First-principles data

Task: estimate the DFT-HSE06 result for a (110)-oriented slab of Ru<sub>2</sub>Co<sub>2</sub>NiSi<sub>10</sub> (slab thickness of about 9 Å, indexed in the ordered cell, Co atoms nearest the surface replaced with V) (remark: doubtful: this k-mesh is coarse for a metal).
Answer: electron work function 4.08 eV

Task: estimate the DFT-r2SCAN result for a Pt<sub>2</sub>AgTe<sub>3</sub>(0001) slab (P-3m1) (t<sub>film</sub> = 15.5 Å).
Answer: electron work function 4.73 eV

Q: What does DFT-r2SCAN give for a Hf<sub>6</sub>In<sub>2</sub>S(111) slab (Fm-3m) (t<sub>film</sub> = 21.0 Å)?
A: The electron work function is 4.02 eV.

Task: estimate the HSE06+D3(BJ) result for a sheet of Zr2TiSnTe8 (P2/m) (1 layer).
Answer: electron work function 5.31 eV